Computed values

non-crystalline In–Ga–Zn oxide with [In]:[Ga]:[Zn] = 2:1:2, O atom (neighbours Ga at 1.88 Å (which has 4 O), Ga at 1.90 Å (4 O), Zn at 2.04 Å (4 O), In at 2.29 Å (5 O)), defect-free quenched configuration #5, spectral broadening 1 eV, measured ZnO peak used as the energy calibration standard by LAK with a full core hole on r2SCAN geometries (remark: such values missed their lab check; a learned potential made the glass) -> oxygen K-edge XAS onset (0.25 Mb cross-section threshold) 532.87 eV, center of mass of the O K-edge XAS spectrum between 528 and 548 eV 538.87 eV, energy of the 1st of 2 peaks in the oxygen K-edge X-ray absorption spectrum 535.4 eV, hν at the 2nd of 2 O K-edge absorption maxima 537.4 eV
clean (110) surface of tantalum, surface Ta atom (bonded to 10 Ta, and to Cl and Si of the adsorbate; 0.1 Å above the adsorbate-free surface's top heavy atom; one of 2 alike) beside reacted SiH2Cl2 (split into SiH (on Ta), H (on Ta) and 2 × Cl (on Ta)), adsorbate coverage of 0.81 per nm² by r2SCAN+rVV10 (remark: other products may be lower) -> minimum bond distance r_min(Ta–Ta) 2.85 angstrom, largest bonded Ta–Ta distance 3.35 angstrom, bond length between surface Ta and adsorbate Cl 2.60 angstrom, bond length between surface Ta and adsorbate Si 2.75 angstrom
amorphous Ga-Zn mixed oxide with a molar Ga-to-Zn ratio of 1:5, O atom (bonded to 4 Zn; 3.08 Å from the defect) at an O vacancy (charge 0; the missing O was bonded to 4 Zn; nearest metals Zn at 1.5 Å, Zn at 1.7 Å, Zn at 2.4 Å, Zn at 2.9 Å and Zn at 3.0 Å) by DFT-r2SCAN (remark: not checked against measurements; a learned potential made the glass; includes a lasting rearrangement of the glass; with the core hole its sign may differ) -> ΔEB(O 1s, initial state) with respect to the pristine-film O average 0.22 eV, O 1s binding energy shift in the initial-state approximation, relative to the same atom without the defect 0.23 eV
wurtzite GaN (P63mc), O on N's site next to Sn on Ga's site, charge 0, Cs symmetry by DFT-r2SCAN -> average O–Ga bond length over 3 bonds to the defect O 1.903 angstrom, total spin magnetic moment 0 μB
non-crystalline In–Ga–Zn oxide with [In]:[Ga]:[Zn] = 3:2:1, O atom (of a hydroxyl; neighbours Ga at 1.91 Å (which has 4 O), In at 2.34 Å (6 O); H at 0.972 Å; 0.97 Å from the defect) at an O vacancy holding two H (charge +2; as one H on metal and a hydroxyl; the missing O was bonded to 2 In and 1 Ga; nearest metals In at 2.0 Å, In at 2.1 Å, Ga at 2.8 Å, Ga at 3.0 Å and Ga at 3.4 Å) by r2SCAN ΔSCF (remark: a learned potential made the glass; without the cell's charged background, about 0.2 eV higher per unit of positive charge) -> XPS chemical shift ΔEb of the O 1s level relative to its mean in the defect-free film 1.99 eV
aqueous equilibrium [Sb(OH)6]⁻ + C6H6O2 ⇌ [Sb(C6H4O2)(OH)4]⁻ + 2 H2O, ligand, in any protonation state: catecholate by ωB97M-V/SMD//B3LYP-D4 with 12 explicit outer waters (remark: not checked against measurements, and ωB97M-V/SMD's mean absolute error on binding constants is 2.5 log units) -> log_10 K (25 °C) 4.6, standard Gibbs free energy of reaction at 25 °C -26.0 kJ/mol
hydroxylated w-ZnO(0001), bridging OH 5.6 nm⁻², etch step *Zn + *OH + HF(g) + NH3(g) → *Zn-F + H2O(g) + NH3(g) (HF turning OH into H2O, with NH3 as the proton's relay), computational cell spanning 1.08 nm² in the surface plane by r2SCAN+rVV10 (remark: the polar slab has an unscreened field; the saddle covers only a later part of the step) -> O-Zn distance at the transition state (a bond that the reaction breaks, longest of 3) 4.38 Å, lower limit of the transition-state imaginary vibrational frequency 227 cm⁻¹
GaAl3P4 (P-43m), I-for-P substitution (I_P), chemically ordered alloy, elemental reservoirs (Δμi = 0 for all species) by r2SCAN with HSE06 band edges (remark: not converged with the cell's size; not checked against measurements) -> formation energy with the Fermi level at midgap 2.04 eV, q minimizing the formation energy E_f(q) at EF = Eg/2 above the VBM 2 e
amorphous In-Ga-Zn oxide (In:Ga:Zn = 1:2:1), O atom (bonded to 1 In and 2 Ga; 3.41 Å from the defect) at interstitial H (charge -1; as a hydroxyl; nearest metals Zn at 2.3 Å, Zn at 2.4 Å, Ga at 2.6 Å, Zn at 2.8 Å and Ga at 3.1 Å) by LAK on r2SCAN geometries (remark: such values missed their lab check; a learned potential made the glass; metals trap two of the electrons, and in HSE06 such forms are almost never as stable as charge +1) -> ¹⁷O NMR quadrupolar coupling parameter C_Q 5.64 MHz
H elimination from the amidinate complex Ir(Me-amd)(CO)2* to Ir(CH3NC(CH3)NCH2)(CO)2* + H* on the B-covered (23.6 per nm²) (111) face of iridium, 1.61 nm² cell, Me-amd: N,N'-dimethylacetamidinate by RPBE//rev-vdW-DF2 (remark: the surface itself rearranges; the layer rearranges into a higher form than its reference, and a lower one may exist; the search may have missed a lower arrangement of the layer; the barrier may be too low, as DFT didn't follow the whole path) -> activation barrier relative to the adsorbed reactant 1.14 eV, reverse Ea relative to isolated adsorbed products 3.12 eV, TS energy vs. gas-phase reactant -0.04 eV
clean rutile GeO2(110) surface, reaction Ge* + SiCl4(g) → [1 Si in Ge's place]* + GeCl4(g) at a top Ge atom (originally bonded to 5 O), simulation cell with a 1.43 nm² cross-section parallel to the surface by RPBE//r2SCAN+rVV10 (remark: not checked against measurements; sensitive to the slab's thickness) -> conversion reaction energy -1.31 eV
clean (100) surface of Cu, reaction MoCl5 → MoCl4* + Cl* (dissociative adsorption), cell cross-section 1.01 nm² parallel to the surface by rev-vdW-DF2//r2SCAN+rVV10 (remark: not checked against measurements) -> adsorption energy of the reactant before it reacts (negative values mean binding) -3.17 eV, energy change on going from the separated reactants to the product -3.44 eV